First-principles data

At the r²SCAN+rVV10 level, non-polar orthorhombic (Pbcn) HfO2 with Sr on 6.25% of the cation sites and W on 6.25% of the cation sites (stress-free, one quasi-random Hf28Sr2W2O64 cell) shows a mean Bader charge of Sr of 1.60 e, a mean Bader charge of Hf of 2.73 e, a mean Bader charge of W of 3.16 e and a mean Bader charge of O of -1.34 e.
According to r²SCAN+rVV10, P21/c Hf0.25Zr0.75O2 with 6.25% of the cations replaced by Sr, charge-balanced by O vacancies at 3.12% site concentration (relaxed lattice parameters and positions (zero stress), one Zr23Hf7Sr2O62 SQS, no configurational averaging) has a mean Bader charge of Sr of 1.60 e, a mean Bader charge of Zr of 2.67 e, a mean Bader charge of Hf of 2.72 e and a mean Bader charge of O of -1.35 e.